Computed values

crystal, space group, case, theory, remark, result
trigonal SrMnAsO6, P312, "neutral O(i) defect, 27-atom cell", HISS, -, net spin moment of the cell 6 μB; largest spin moment on one atom 2.728 μB
trigonal HfZr2SnSe8, P-3m1, "Sn-site vanadium, 1 in 4", DFT-LDA, -, net spin moment of the cell 0.913 μB; largest spin moment on one atom 0.799 μB
Bi2Sb4S4Te5, -, "Sn substituting for Bi (next to 2 S and 4 Te) in a sheet, 1 in 4", DFT (PBEsol), doubtful, net spin moment of the cell 0.214 μB; largest spin moment on one atom 0.030 μB
triclinic Rb6Ag3Cr3Se2Cl16, P1, middle pair, DFT (PBEsol), -, net spin moment of the cell 7 μB; largest spin moment on one atom 2.771 μB; interaction energy of the pair (negative for attraction) -0.538 eV
monoclinic Ta2Nb4As3P3, C2, "neutral As(Nb) defect (site 3 of 3), 36-atom cell", DFT (PBEsol), doubtful, net spin moment of the cell 0.274 μB; largest spin moment on one atom 0.039 μB
tetragonal Ga4As3Sb, I-42m, "neutral V(Sb) defect, 40-atom cell", DFT-LDA, doubtful, net spin moment of the cell 0.000 μB; largest spin moment on one atom 0.000 μB
monoclinic CrF5, C2/c, "neutral V(F) defect (site 3 of 3), 36-atom cell", r2SCAN-L, -, net spin moment of the cell 7 μB; largest spin moment on one atom 1.688 μB
cubic diamond (C), -, "Se(C) defect, 1 in 54", PBEsol+SOC, doubtful, net spin moment of the cell 0.309 μB; largest spin moment on one atom 0.040 μB
trigonal Na2ZrF6, P-31m, "neutral Zr(i) defect, 27-atom cell", GAM, -, net spin moment of the cell 2 μB; largest spin moment on one atom 0.819 μB
LaScFe2O6, R3, "neutral La vacancy, 40-atom cell", r2SCAN meta-GGA, -, net spin moment of the cell 37 μB; largest spin moment on one atom 3.960 μB
monoclinic Ge2N2O, Cm, "Ag(Ge) defect, 1 in 12", r2SCAN meta-GGA, -, net spin moment of the cell 1 μB; largest spin moment on one atom 0.361 μB
trigonal W3VS5Se3, P3m1, "neutral v(S) defect (site 5 of 5), 36-atom cell", HSE06+D3(BJ), -, net spin moment of the cell 3.009 μB; largest spin moment on one atom 1.124 μB